| compound | case | functional | remark | energy of the uncleaved crystal above the bulk monoclinic phase (space group P21/c) [meV per cation] |
|---|---|---|---|---|
| a free-standing (101) film of 8 cation layers cut from tetragonal (P42/nmc) HfO2 | indexed on a 3.6 × 3.6 × 5.2 Å cell, with 4 × (O replaced by 2 F) on each face per 45 Å² cell | r²SCAN+rVV10 | not checked against measurements | 127.8 |